Simulation summary

(100)-oriented cubic La7Te8 surface (P4_332) / r²SCAN+rVV10 / surface energy 0.55 J/m^2
Cs3CuGeTe4 (P212121), temperature: 300 / Boltzmann equation in PET-MAD, on a structure that the potential relaxed and DFT didn't / direction-averaged lattice thermal conductivity at room temperature from the phonon BTE with a machine-learning interatomic potential 0.25 W m⁻¹ K⁻¹ / κL along the highest-κL direction (BTE, MLIP, 300 K) 0.26 W m⁻¹ K⁻¹ / lowest directional lattice thermal conductivity at room temperature from the Boltzmann transport equation with a machine-learning interatomic potential 0.24 W m⁻¹ K⁻¹ / lattice thermal conductivity anisotropy ratio κ_max/κ_min at room temperature (BTE, machine-learned potential) 1.11 / MLIP-BTE average κ_lat at room temperature with no isotope scattering 0.25 W m⁻¹ K⁻¹ / mean frequency-normalised phonon linewidth at room temperature from MLIP-based Boltzmann transport 5.57 %
(100)-oriented tetragonal ordered Ga0.5Al0.5Sb0.75As0.25 surface (P-4m2) / r2SCAN meta-GGA / surface energy 0.62 J/m^2
monoclinic Cu10O6Sr (C2) / Boltzmann equation in r²SCAN+U / r2SCAN+U coherence fraction κC/(κP + κC) at room temperature 41 % / lattice thermal conductivity anisotropy κ_max/κ_min at room temperature (r2SCAN+U, BTE) 1.32 / smallest principal value of the lattice thermal conductivity tensor at room temperature from the Boltzmann transport equation with r²SCAN+U 0.91 W m⁻¹ K⁻¹ / mean relative phonon linewidth at room temperature (r2SCAN+U) 3.4 % / κl,avg (300 K, phonon BTE, r2SCAN+U) 1.04 W m⁻¹ K⁻¹
orthorhombic BBeHf2 (Amm2) / r2SCAN meta-GGA / shear modulus 123 GPa / Young's modulus 293 GPa
tetragonal Al2MgSb4Sn (I-4), temperature: 300 / r²SCAN+rVV10 / LTC in the direction of easiest heat flow at room temperature from the phonon Boltzmann equation at the r2SCAN level 15.56 W m⁻¹ K⁻¹ / isotropic average of the lattice thermal conductivity tensor at room temperature without isotopic disorder (phonon Boltzmann equation, r2SCAN meta-GGA) 14.94 W m⁻¹ K⁻¹ / 4ph scattering rate Γ_4ph normalised by the total rate for heat-carrying modes at room temperature (BTE with r2SCAN force constants) 13.7 % / phonon mean free path at 50% cumulative lattice thermal conductivity at room temperature (BTE, r2SCAN) 439.9 nm / κph,a (300 K, r2SCAN BTE) 15.56 W m⁻¹ K⁻¹ / lattice thermal cond. κ_latt ∥ b (T = 300 K, r2SCAN, Boltzmann eq.) 15.56 W m⁻¹ K⁻¹
HgZn2Al2 (Immm) / r²SCAN+rVV10 / spin polarization of the current (negative for minority spin) 0.00 % / root-mean-square Fermi speed ⟨v_F²⟩^(1/2) 13.64 10⁵ m/s / smallest principal value of the plasma frequency tensor 8.06 eV / ρλ 8.1 10⁻¹⁶ Ω m² / ρ0λ along the optimal transport axis 7.0 10⁻¹⁶ Ω m² / product of bulk resistivity and mean free path along the least favourable axis 10.0 10⁻¹⁶ Ω m²
orthorhombic S2SiZn2 (Imm2) / r2SCAN meta-GGA / atomic volume 19.7 Å³ per atom
triclinic KMnTe3 (P-1) / r²SCAN+rVV10 / atomic volume 31.3 Å³ per atom
orthorhombic C2ScV (Pnma) / r2SCAN meta-GGA / ρph(300 K) along the best-conducting direction (r2SCAN, SOC-corrected where applicable) 33.31 micro-ohm cm
(001)-oriented monoclinic ordered CdSnSb0.5P1.5 surface (C2) / r²SCAN+rVV10 / surface energy 0.68 J/m^2
tetragonal GeMgSb2 (I-42d) / r²SCAN+rVV10 / atomic volume 31.0 Å³ per atom